r2SCAN+rVV10 gives ZrNb6In (space group R-3m) a net moment of 0.00 μB per atom.